compound  symmetry  system  theory  remark  result
TiTa₆Nb₂  P3̄m1, #164  -  BEEF-vdW  -  volume 18 Å^3/atom
RbKSe₅  Cm, #8  -  DD-RSH-CAM  -  calculated largest spacing between adjacent energy levels near the Fermi level 1.727 eV; calculated energy gap between occupied and unoccupied states 1.727 eV
Cu₂InAlTe₄(100)  I4̄2m, #121  15.2 Å thick  r²SCAN+SOC  doubtful: it includes the strain energy of another functional's geometry  surface energy 0.6 J/m^2
MgTiAu₄  Cmmm, #65  -  OFR2  doubtful: it includes the strain energy of another functional's geometry  ΔE_f -0.5 eV atom⁻¹